We ran PET-OMat-S (machine-learned potential) on Cr3Si-type Nb3Al and found that its mean atomic volume is 17.7 Å3/atom.
We ran DFT (PBEsol) on a neutral V_P center in MgBe2P2 (P-3m1) (periodic cell with 45 atoms) and found that its calculated widest band gap in the vicinity of the Fermi level is 0.965 eV and its calculated HOMO-LUMO energy gap ΔE_HL is 0.000 eV.
We ran r2SCAN+SOC on the (0 0 1) facet of La3In2Ga2 (C2/m) (7.8 Å thick layer) and found that its density of states within about 0.2 eV of the Fermi energy is 0.912 states/eV per atom.
When a neutral V_Al center in HfCrRuAl (F-43m) (vs. pure elements, 32 atoms/cell) is calculated with LAK (remark: doubtful: it includes the strain energy of another functional's geometry), the E_form is 4.89 eV.
We ran DD-r2SCANH on a Nb_Ga center in Ga2Te5 (I4/m) (25% Nb doping) (remark: doubtful: the moment doesn't fit the electron count, so bands are partly filled on this k-mesh) and found that its calculated HOMO-LUMO energy gap ΔE_HL is 0.000 eV, its net μ_spin per cell is 1 μ_B and its largest on-site spin moment is 0.757 μ_B.
We ran WC on a free-standing 2D crystal of In3GaSe3S (remark: doubtful) and found that its valence band maximum below the vacuum level is 5.94 eV.
We ran r2SCAN+rVV10 on the (010) surface of Fe3CoNi6 (P21/m) (4.0 Å film) and found that its density of states within about 0.2 eV of the Fermi energy is 0.743 states/eV per atom, its spin polarisation near the Fermi level is -59.25 % and its largest on-site spin moment is 3.206 μ_B.
We ran HISS on the (1 1 0) facet of MgHgTe2 (I-42d) (13.7 Å thick layer) and found that its electron affinity χ is 3.76 eV.
We ran DFT (PBEsol) on the (110) surface of TaCoCuAl (F-43m) (8.4 Å film) and found that its E_surf is 2.34 J/m2.
When a neutral V_S center (site 1 of 6) in HfZrPtS6 (P3m1) (periodic cell with 36 atoms) is calculated with rVV10 (remark: doubtful: the moment doesn't fit the electron count, so bands are partly filled on this k-mesh), the net μ_spin per cell is 1.131 μ_B and the largest on-site spin moment is 0.106 μ_B.
When the (110) surface of Sr3Pt4Ge2 (C2/m) (7.9 Å film) is calculated with DFT (r2SCAN), the mean nearest-neighbour distance is 2.618 Å, the separation of the film's two opposite outermost atomic planes is 6.715 Å and the minimum nearest-neighbour distance is 2.391 Å.
When Hf3TaS2Se6 (P2/m) is calculated with DFT (LDA) (remark: doubtful: it includes the strain energy of another functional's geometry), the ΔH_f is -1.26 eV atom⁻¹.
We ran DFT (r2SCAN) on the (1 1 0) facet of RhSbO4 (I41md) (11.6 Å thick layer) and found that its E_surf is 1.58 J/m2.
We ran DFT (PBEsol) on a neutral v_O center (next to 1 Mo) in Sr4MoVO8 (Cmmm) (vs. pure elements, 28 atoms/cell) (remark: doubtful) and found that its E_form is 5.70 eV.
When a neutral Sc vacancy (13-fold site) in Sc3Pd2Ge4 (C2/m) (27-atom cell) is calculated with hybrid DFT (HSE06), the density of states within about 0.4 eV of the Fermi energy is 0.353 states/eV per atom.
We ran MACE-MPA-0+D3(BJ) (machine-learned potential) on Be2Ge2PSb3 (C2) and found that its elastic Debye temperature θ_D is 278.3 K.
We ran PBEsol+DMFT on a film, in (11-20) orientation, of LiCrSe2 (film thickness ~7 Å, {110}-oriented with respect to the parent cubic axes, K in place of the outermost Li) and found that its largest persistent d-electron local moment in the paramagnet is 3.134 μ_B and its largest instantaneous d-shell magnetic moment is 3.363 μ_B.
We ran DFT (PBEsol) on a neutral V_In center (site 4 of 4) in In4GaAl3N8 (Pm) (vs. pure elements, 32 atoms/cell) and found that its E_form is 6.26 eV.
When a film, in (001) orientation, of Tl2ZrBr6 (roughly 12 angstroms thick, using the ordered phase's crystallographic axes, outermost bromine atoms replaced by iodine) is calculated with DFT (PBEsol), the mean nearest-neighbour distance is 2.781 Å, the z_max − z_min of the atomic positions is 10.73 Å and the substituent–host NN distance in the slab is 2.803 Å.
When a Sn_Mn center (next to 8 Mn) in Mn3Si (Fm-3m) (sublattice concentration 1/24) is calculated with DFT (LDA), the density of states within about 0.4 eV of the Fermi energy is 1.100 states/eV per atom, the spin polarisation near the Fermi level is 42.82 %, the net μ_spin per cell is 8.293 μ_B and the largest on-site spin moment is 1.929 μ_B.
When the (1 0 0) facet of BaLaFeO4 (I4mm) (3.8 Å thick layer) is calculated with hybrid DFT (HSE06), the largest on-site spin moment is 3.894 μ_B.
When a neutral Ir_Ge center (site 1 of 2) in SrLaIr4Ge4 (P4/mmm) (periodic cell with 30 atoms) is calculated with hybrid DFT (HSE06), the density of states within about 0.4 eV of the Fermi energy is 0.290 states/eV per atom.
When Li3AsSSe3 (Cm) is calculated with EV93, the calculated E_g is 1.96 eV.
When YMoN3 (Pmc21) is calculated with DFT (PBEsol), the lowest zone-centre optic mode frequency (negative when imaginary) is 99.17 cm⁻¹.